DFT results

OH-terminated amorphous SiO$_2$ (4.1 OH nm⁻²), band of the Si-O stretch of OH bonded to Si (mixed with the bend of OH bonded to Si; motion of the slab's own bonds; the lower in wavenumber of 2 such; one mode per cell) at the reacting site after the step O-H* + SiCl4 → O-SiCl3* + HCl, supercell cross-section 1.5 nm²; rev-vdW-DF2 (remark: not checked against measurements; one small patch, and a learned potential made the glass; the product may have lower forms); I$_{IR}$ per cell (E ⊥ surface) 53 km/mol